DFT results

formula; space group; system; theory; remark; result
InScTe3; R3m, No. 160; -; r²SCAN+rVV10; -; enthalpy of formation -0.9 eV per atom
Ga3Pt4Y2; Cmce, No. 64; -; r²SCAN; -; "shear modulus μ 42 GPa; elastic modulus (E) 114 GPa"
Ga2S4Zn; P-42m, No. 111; (101) slab; r²SCAN; -; valence band maximum below the vacuum level 6.5 eV
AuK2Sb; Cmcm, No. 63; neutral vacancy on the Au sublattice (V_Au), in the gold-rich limit; r²SCAN+rVV10; -; formation energy E_f 1.3 eV
Pd3ScZn2; Cmmm, No. 65; -; r²SCAN; -; "density ρ 9.09 g/cm3; energy relative to competing phases 14 meV/atom; energy of cohesion 3.93 eV per atom; density of states at the Fermi energy 0.26 per eV per atom"
Mg2P3Rh3; Immm, No. 71; -; r²SCAN; -; theoretical band gap 0.0 eV
MgZn4S5; P3m1; -; r²SCAN+rVV10; no self-trapped carrier was found; STH binding energy 0.00 eV
Si3Y4; I-43d, No. 220; compare: mixture; PBEsol against the same mixture relaxed again; -; PBEsol energy relative to the mixture of competing phases 47 meV/atom